Q: What does r2SCAN meta-GGA give for a Zn atom (bonded to 4 O; 3.37 Å from the defect) at interstitial H (charge +1; as a hydroxyl; nearest metals Zn at 2.4 Å, In at 2.5 Å, Zn at 2.5 Å, In at 2.6 Å and Zn at 3.0 Å) in a-In-Zn-O (cation ratio In:Zn = 1:3) (remark: not checked against measurements; a learned potential made the glass; without the cell's charged background, about 0.2 eV higher per unit of positive charge; with the core hole its sign may differ)?
A: The initial-state Zn 1s binding-energy shift (relative to its element's mean in the defect-free film) is 0.47 eV and the initial-state Zn 1s binding-energy shift (relative to the same atom without the defect) is 0.01 eV.

Q: What does B2GP-PLYP-D3(BJ)//ωB97X-D3(BJ) give for the gas-phase dissociative ionization e⁻ + VHEt3 → VHEt2⁺ (rearranged) + C2H5 + 2 e⁻ (remark: not checked against measurements; a ground state's spin is unsure)?
A: The thermochemical threshold energy at 0 K is 8.49 eV.

Q: What does r2SCAN meta-GGA give for an In atom (bonded to 6 O; 2.78 Å from the defect) at interstitial H (charge -1; as a hydroxyl; nearest metals In at 2.8 Å, In at 2.9 Å, Ga at 2.9 Å, In at 3.0 Å and In at 3.1 Å) in a-In-Ga-O (cation ratio In:Ga = 2:1) (remark: such values missed their lab check, which had only other elements; a learned potential made the glass; metals trap two of the electrons, and in HSE06 such forms are almost never as stable as charge +1; includes a lasting rearrangement of the glass)?
A: The quadrupole coupling C_Q of ¹¹⁵In is 308 MHz and the field-gradient asymmetry η is 0.61.

Q: What does DFT-LDA give for wurtzite AlN alloyed with Ca and Si at 16.7% and 16.7% of the cation sites, respectively ((0001) film at +3% biaxial strain, one quasi-random Al32Ca8Si8N48 cell, uniform polarization reversal through the layered hexagonal structure) (remark: the same calculation in r2SCAN+rVV10 missed its lab check; real films switch at far lower fields)?
A: The intrinsic coercive field from the path's steepest slope (forward) is 27.4 MV/cm and the intrinsic coercive field from the path's steepest slope (backward) is 27.0 MV/cm.